{"formula": "tetragonal CrV₂ZnN", "sg": "P4/mmm, #123", "xc": "PBEsol+SOC", "remark": "doubtful", "maximum atom-resolved spin moment [μB]": 0.422}
{"formula": "monoclinic Ni₇Zn₃", "sg": "C2/m, #12", "xc": "MACE-MPA-0 (machine-learned potential)", "cell volume per atom [A^3/atom]": 11.6}